Simulation summary

We ran PET-OMAD-S (machine-learned potential) on TaW (Cmmm) (-3% uniaxial strain along [100]) and found that its energy relative to the unstrained cell is 9.182 meV/atom and its uniaxial stress, positive in tension is -6.292 GPa.